Cu3Au-type MnPt3 by PET-OMat-S (machine-learned potential) → frequency of the lowest Γ-point optical mode (negative values denote imaginary frequencies) 112.5 cm-1